Calculated properties

Compound, Space group, Case, Functional, Remark, Result
IrAl5, No. 123, -, HSE06, doubtful: it includes the strain energy of another functional's geometry, energy of formation -0.37 eV per atom
GdCoAl5, No. 123, -, PET-OMat-S (machine-learned potential), -, shear modulus (Hill average) 75.50 GPa; Young's modulus (Hill average) 177.6 GPa; elastic constant C11 192.7 GPa; elastic constant C12 29.80 GPa; elastic constant C13 39.47 GPa; elastic constant C33 224.0 GPa
MgCdZn2S4, R3m, +0.75% biaxial strain in the (0001) plane, r2SCAN, -, strain normal to the (0001) plane -0.551 %
ZrTa2SnSe8, No. 10, +1% [010] uniaxial strain, r²SCAN+rVV10, -, longest distance from Zr to its first shell of neighbours 2.687 Å; mean transverse strain -0.213 %